Computed values

With HSE06, we obtain for RbScGeCl6 (space group P312, no. 149) ((10-10) in-plane biaxial strain of -0.75%) a calculated density of 2.402 g/cm3, a mean nearest-neighbour (NN) spacing of 2.604 Å, a minimum first-shell coordination distance d_min of Ge of 2.644 Å, a longest Ge–neighbour distance in the first coordination sphere of 2.699 Å and a perpendicular strain ε⊥ along the (10-10) normal of 0.822 %. With r²SCAN, we obtain for V2MoO8 (vanadium molybdenum oxide) (space group Cmm2, no. 35) a longest Mo–neighbour distance in the first coordination sphere of 1.901 Å. Calculations on ordered Ba2Zn0.5Cd0.5 (space group Cmmm, no. 65) with PET-OMat-S (machine-learned potential) yield a Hill shear modulus of 8.73 GPa, a modulus of elasticity (Hill average) of 21.62 GPa, a Poisson's ratio νH in the Hill approximation of 0.238, a polycrystalline longitudinal elastic wave velocity vl of 2.404 km s⁻¹, a polycrystalline shear wave velocity of 1.409 km s⁻¹ and a Debye characteristic temperature from elastic data of 130.0 K. With MGGAC, we obtain for B3N2P (space group I-4m2) (at 20 GPa) a calculated lowest direct bandgap of 2.231 eV. Calculations on TlGa3Al2P6 (thallium gallium aluminum phosphide) (space group P3m1, no. 156) with r²SCAN (remark: without LO-TO splitting) yield a highest phonon wavenumber at q = 0 (without LO–TO splitting) of 459 cm⁻¹. Calculations on Ti4MoCu3 intermetallic (space group P4/mmm, no. 123) with HSE06 (remark: doubtful) yield a formation energy of -0.07 eV/atom. With PET-MAD-S 1.6 (machine-learned potential), we obtain for BaGeF4 (space group Amm2) a lowest zone-centre optic mode frequency (negative when imaginary) of 79.63 cm⁻¹. Calculations on HfMo2O8 (hafnium molybdenum oxide) (space group P-3m1, no. 164) with r2SCAN+D3(BJ) yield a mean atomic volume of 15.8 Å3/atom.